DFT results

compound & space group & method & formation energy [eV per atom] \\
\hline
Ag$_{2}$InGaSe$_{4}$ & I-4 & r2SCAN+rVV10 & -0.5 \\